Formula; System; Theory; Remark; Result
thermal ALD of TiSi2 on Si-terminated C49-TiSi2(021) (axes a < c < b) from Ti(N(CH3)2)3Cp, then SiCl4, then H2; doses: 10 Pa for 2 s then 100 Pa for 10 s then 100 Pa for 10 s, with 5 s purges; a mean-field microkinetic model on RPBE//rev-vdW-DF2 (worse than guessing on published processes); "this model missed its lab check; the model has no sink for the precursor's carbon, so any that stays limits growth; no growth of TiSi2; that may be false, as this functional puts deposition too far uphill"; "net areal density of Si atoms added per cycle at 100 °C 0.00 atoms/nm²; net areal density of Ti atoms added per cycle at 100 °C 0.00 atoms/nm²; net areal density of Si atoms added per cycle at 200 °C 0.00 atoms/nm²; net areal density of Ti atoms added per cycle at 200 °C 0.00 atoms/nm²; net areal density of Si atoms added per cycle at 300 °C 0.00 atoms/nm²; net areal density of Ti atoms added per cycle at 300 °C 0.00 atoms/nm²"
thermal ALD of Ti5Si3 on Si/Ti-terminated Ti5Si3(0001) from TiF4, then SiH2I2; doses: 10 Pa for 2 s then 100 Pa for 10 s, with 5 s purges; a mean-field microkinetic model on RPBE//rev-vdW-DF2 (worse than guessing on published processes); "this model missed its lab check; some by-products' volatility is assumed; etching; that may be false, as this functional puts deposition too far uphill; the amount may depend on the film's assumed reach; etching may be this functional's error"; "net areal density of Si atoms added per cycle at 300 °C -5.0 atoms/nm²; net areal density of Ti atoms added per cycle at 300 °C -8.3 atoms/nm²"